4H-Ag (P63/mmc, no. 194), sheared by +4.5% between the [0001] and [11-20] axes | DFT-r2SCAN | mean magnitude of the group velocity on the Fermi surface: 13.76 10⁵ m/s | strain energy: 2.155 meV atom⁻¹ | tangential stress: 0.944 GPa
hcp Co (P63/mmc, no. 194) | DFT-r2SCAN (remark: doubtful) | mean magnitude of the group velocity on the Fermi surface: 3.610 10⁵ m/s
ZrN (P63/mmc, no. 194) | DFT-r2SCAN (remark: doubtful) | mean magnitude of the group velocity on the Fermi surface: 4.651 10⁵ m/s
LaAlGe (P-6m2, no. 187) | DFT-PBE | mean magnitude of the group velocity on the Fermi surface: 3.685 10⁵ m/s
hexagonal close-packed Ir, at 20 gigapascals | DFT (LDA) (remark: doubtful) | mean magnitude of the group velocity on the Fermi surface: 5.839 10⁵ m/s
ScVMnCo (P4mm, no. 99) | DFT-PBEsol | mean magnitude of the group velocity on the Fermi surface: 2.354 10⁵ m/s
L12 AuCu3 (Pm-3m) | rSCAN (remark: doubtful) | mean magnitude of the group velocity on the Fermi surface: 9.033 10⁵ m/s
PdTeSe (P3m1) | DFT-PBE (remark: doubtful) | mean magnitude of the group velocity on the Fermi surface: 5.996 10⁵ m/s
Ti2SeS (Imm2), +1.5% biaxial strain in the (100) plane, other dimensions held | r2SCAN+SOC | mean magnitude of the group velocity on the Fermi surface: 2.283 10⁵ m/s
simple cubic Ge (Pm-3m) | TPSS (remark: doubtful) | mean magnitude of the group velocity on the Fermi surface: 14.64 10⁵ m/s
NiAs-type ScTe (P63/mmc, no. 194), +2% isotropic strain within the (0001) plane | AM05 (remark: doubtful) | mean magnitude of the group velocity on the Fermi surface: 3.449 10⁵ m/s
VNiSi (F-43m, no. 216) | DFT (LDA) | mean magnitude of the group velocity on the Fermi surface: 1.541 10⁵ m/s | spin polarization ratio near the Fermi energy: 64.27 % | maximum local spin moment: 0.612 μB
B2 CoFe | DFT-PBEsol | mean magnitude of the group velocity on the Fermi surface: 3.319 10⁵ m/s | spin polarization ratio near the Fermi energy: -64.62 % | maximum local spin moment: 2.684 μB | isotropically averaged Drude plasma energy: 6.341 eV | ρ0λ averaged over transport directions: 7.111 10⁻¹⁶ Ω m²; vs lab value: ordered moment 3 μB (CuZn type, for Fe, ordered state)
TiCo2Be (Fm-3m) | DFT-PBE | mean magnitude of the group velocity on the Fermi surface: 3.326 10⁵ m/s
delafossite PdCoO2 (R-3m) | DFT-PBEsol | mean magnitude of the group velocity on the Fermi surface: 5.238 10⁵ m/s
B2 PdCu (Pm-3m) | DFT-r2SCAN | mean magnitude of the group velocity on the Fermi surface: 4.331 10⁵ m/s | isotropic shear modulus μ (Hill approximation): 49.64 GPa | isotropic Young's modulus in the Voigt–Reuss–Hill (VRH) scheme: 135.9 GPa | elastic constant C11: 195.7 GPa | elastic constant C12: 162.1 GPa | elastic constant C44: 98.55 GPa
ordered MnS0.5Se0.5 (P3m1, no. 156), +1.6% isotropic strain within the (10-10) plane | TPSS (remark: not the ground state) | mean magnitude of the group velocity on the Fermi surface: 1.523 10⁵ m/s | maximum local spin moment: 4.372 μB
TlInBi2 (P4/mmm) | DFT-PBEsol (remark: doubtful) | mean magnitude of the group velocity on the Fermi surface: 6.119 10⁵ m/s
AuAgSn (R3m, no. 160) | DFT-PBE (remark: doubtful) | mean magnitude of the group velocity on the Fermi surface: 9.228 10⁵ m/s
Au3In (P-3m1, no. 164) | DFT (LDA) (remark: doubtful) | mean magnitude of the group velocity on the Fermi surface: 8.480 10⁵ m/s
HgSiBi2 (P3m1, no. 156), at 3 gigapascals | DFT-PBEsol (remark: doubtful) | mean magnitude of the group velocity on the Fermi surface: 4.970 10⁵ m/s
CuPt (P4/mmm, no. 123), at 3 gigapascals | vdW-DF2 | mean magnitude of the group velocity on the Fermi surface: 4.295 10⁵ m/s
Pt3Fe (Pm-3m), on the lattice of Ni3Fe | SCAN (remark: doubtful) | mean magnitude of the group velocity on the Fermi surface: 4.385 10⁵ m/s | spin polarization ratio near the Fermi energy: -35.64 %
Cu3Au-type PdCu3, +2% isotropic strain within the (001) plane | DFT-PBEsol (remark: doubtful) | mean magnitude of the group velocity on the Fermi surface: 7.066 10⁵ m/s